CsCaBiCl6 [P312] by r²SCAN+rVV10 => Cs 5p orbital occupancy per atom 6.0, band center ε_5p − E_VBM of occupied Cs states -6.04 eV, Bi 6s orbital occupancy per atom 2.0, band center ε_6s − E_VBM of occupied Bi states -8.58 eV, Bi 6p orbital occupancy per atom 1.8, Cl 3p orbital occupancy per atom 5.6
AsTe2 [P21] by r²SCAN+rVV10 => As 4s orbital occupancy per atom 1.9, band center ε_4s − E_VBM of occupied As states -10.62 eV, As 4p orbital occupancy per atom 3.1, band center ε_4p − E_VBM of occupied As states -3.62 eV, Te 5s orbital occupancy per atom 1.9, band center ε_5s − E_VBM of occupied Te states -10.89 eV
RhSbO4 [I41md] by r²SCAN => O 2p orbital occupancy per atom 5.0, band center ε_2p − E_VBM of occupied O states -4.90 eV
HfZr2NiCu2Al3 [Amm2] by r²SCAN => Cu 3d orbital occupancy per atom 9.6, occupied Cu 3d band centre relative to EF -3.60 eV, Al 3p orbital occupancy per atom 2.5, occupied Al 3p band centre relative to EF -2.99 eV
Sr2Co3 [P-3m1] by r²SCAN+rVV10 => Co 3d orbital occupancy per atom 7.8, occupied Co 3d band centre relative to EF -2.51 eV
La4Cu5Sb8 [P4mm] by r²SCAN => La 5d orbital occupancy per atom 2.2, occupied La 5d band centre relative to EF -2.82 eV, La 4f orbital occupancy per atom 0.2, occupied La 4f band centre relative to EF -1.60 eV, Cu 3d orbital occupancy per atom 9.8, occupied Cu 3d band centre relative to EF -3.28 eV
Na2ZnSn2S6 [Fdd2] by r²SCAN+rVV10 => Zn 3d orbital occupancy per atom 10, band center ε_3d − E_VBM of occupied Zn states -5.44 eV, Sn 5s orbital occupancy per atom 1.2, band center ε_5s − E_VBM of occupied Sn states -7.96 eV, Sn 5p orbital occupancy per atom 2.0, S 3p orbital occupancy per atom 4.8
InGaSe3 [Cmc21] by r²SCAN+rVV10 => In 5s orbital occupancy per atom 1.0, band center ε_5s − E_VBM of occupied In states -5.60 eV, In 5p orbital occupancy per atom 1.6, Ga 4s orbital occupancy per atom 1.0, band center ε_4s − E_VBM of occupied Ga states -6.73 eV, Ga 4p orbital occupancy per atom 1.7
MgTiAu4 [P4/mmm] by r²SCAN => Ti 3d orbital occupancy per atom 2.9, occupied Ti 3d band centre relative to EF -2.20 eV, Au 5d orbital occupancy per atom 9.7, occupied Au 5d band centre relative to EF -4.84 eV
Zr2AtCl5 [Amm2] by r²SCAN+rVV10 => Zr 4d orbital occupancy per atom 2.5, band center ε_4d − E_VBM of occupied Zr states -4.25 eV, At 6p orbital occupancy per atom 5.1, band center ε_6p − E_VBM of occupied At states -3.42 eV, Cl 3p orbital occupancy per atom 5.4, band center ε_3p − E_VBM of occupied Cl states -5.49 eV
C12H16N6O10 [P-1] by r²SCAN+rVV10 => C 2p orbital occupancy per atom 2.4, band center ε_2p − E_VBM of occupied C states -5.29 eV, H 1s orbital occupancy per atom 0.5, band center ε_1s − E_VBM of occupied H states -6.74 eV, O 2p orbital occupancy per atom 4.7, band center ε_2p − E_VBM of occupied O states -3.17 eV
YPd4Sn3 [Pm] by r²SCAN => Y 4d orbital occupancy per atom 2.0, occupied Y 4d band centre relative to EF -2.89 eV, Pd 4d orbital occupancy per atom 9.3, occupied Pd 4d band centre relative to EF -3.45 eV, Sn 5s orbital occupancy per atom 1.4, occupied Sn 5s band centre relative to EF -7.68 eV
Hf3ZrCu2 [P4mm] by r²SCAN => Hf 5d orbital occupancy per atom 3.1, occupied Hf 5d band centre relative to EF -1.88 eV, Zr 4d orbital occupancy per atom 3.2, occupied Zr 4d band centre relative to EF -1.68 eV, Cu 3d orbital occupancy per atom 9.7, occupied Cu 3d band centre relative to EF -3.54 eV
AgCu2SbS4 [I-42m] by r²SCAN => Ag 4d orbital occupancy per atom 9.8, occupied Ag 4d band centre relative to EF -3.78 eV, Cu 3d orbital occupancy per atom 9.7, occupied Cu 3d band centre relative to EF -2.11 eV, Sb 5s orbital occupancy per atom 1.5, occupied Sb 5s band centre relative to EF -11.26 eV
BaZnSn3 [I4mm] by r²SCAN => Sn 5p orbital occupancy per atom 3.1, occupied Sn 5p band centre relative to EF -2.94 eV
LaCuOSe [P4/nmm] by r²SCAN => O 2p orbital occupancy per atom 4.7, band center ε_2p − E_VBM of occupied O states -3.66 eV, Se 4p orbital occupancy per atom 4.8, band center ε_4p − E_VBM of occupied Se states -3.61 eV